Calculated properties

Task: estimate the r²SCAN result for the neutral point defect V$_{Zn}$ (site 1 of 2) in BaSr$_{3}$Zn$_{2}$ (space group C2/m, No. 12) (supercell size: 36 atoms).
Answer: largest host-atom relaxation distance 0.182 Å

Q: What does r²SCAN give for a neutral Au vacancy in KAu2PSe4 (space group I222) (32-atom cell)?
A: The largest host-atom relaxation distance is 0.203 Å.

Q: What does r²SCAN give for the neutral point defect Li$_{i}$ in Bi$_{2}$O$_{6}$Sr (space group P6$_{3}$/mcm, No. 193) (supercell size: 36 atoms)?
A: The largest host-atom relaxation distance is 0.242 Å.

Task: estimate the r²SCAN result for the neutral point defect N$_{i}$ in Ga$_{3}$InLa$_{2}$Zn$_{4}$ (space group P-4m2, No. 115) (supercell size: 30 atoms).
Answer: largest host-atom relaxation distance 0.310 Å

Task: estimate the r²SCAN result for the neutral point defect Y$_{i}$ in Bi$_{2}$Sb$_{3}$TeY$_{6}$ (space group C2/m, No. 12) (supercell size: 36 atoms).
Answer: largest host-atom relaxation distance 0.428 Å

Q: What does r²SCAN give for the neutral point defect P$_{i}$ in AlIn$_{2}$P$_{3}$ (space group Pm, No. 6) (supercell size: 24 atoms)?
A: The largest host-atom relaxation distance is 0.861 Å.

Q: What does r²SCAN give for the neutral point defect O$_{i}$ in Bi$_{4}$Sc$_{5}$Te (space group I4/m, No. 87) (supercell size: 30 atoms)?
A: The largest host-atom relaxation distance is 0.447 Å.

Q: What does r²SCAN give for a neutral H interstitial in Hf4O (space group R-3) (30-atom cell)?
A: The largest host-atom relaxation distance is 0.095 Å.

Task: estimate the r²SCAN result for the neutral point defect C$_{i}$ in Cu$_{5}$PdZn$_{6}$ (space group Cmmm, No. 65) (supercell size: 36 atoms).
Answer: largest host-atom relaxation distance 0.285 Å

Q: What does PBEsol give for the neutral point defect In$_{i}$ in Hg$_{2}$InRbTe$_{4}$ (space group I222, No. 23) (supercell size: 32 atoms)?
A: The largest host-atom relaxation distance is 1.221 Å.

Task: estimate the r²SCAN result for the neutral point defect S$_{i}$ in GeKLaS$_{4}$ (space group P2$_{1}$, No. 4) (supercell size: 28 atoms).
Answer: largest host-atom relaxation distance 0.771 Å

Q: What does r²SCAN give for the neutral point defect Al$_{i}$ in AlAsC$_{2}$Nb$_{4}$ (space group P-6m2, No. 187) (supercell size: 32 atoms)?
A: The largest host-atom relaxation distance is 0.908 Å.